DFT results

| Compound | System | Theory | Remark | Arrhenius activation energy of the reaction from the adsorbed state (400 °C) [eV] | Log10 of the rate constant of the reaction from the adsorbed state in s⁻¹ (400 °C) | Log10 of the reverse rate constant in s⁻¹ (400 °C) | Log10 of the reaction probability per collision (400 °C) |
|---|---|---|---|---|---|---|---|
| a-SiO2 slab with 4.1 surface OH per nm² | reaction [CHO2]* + MoCl5 → Cl* + [CHO2]MoCl4 at a full inhibitor layer of HCOOH (bound by HCOOH + OH* → CHO2* + H2O; 4.1 per nm²), 1.45 nm² supercell, gas pressure 10 Pa | transition-state theory on HSE06-D3(BJ)//r2SCAN+rVV10 | not checked against measurements; an unconfirmed saddle; one patch of a glass that a learned potential made; the slab has a lower form; with estimated vibrations | 1.31 | 3.4 | 7.0 | -7.5 |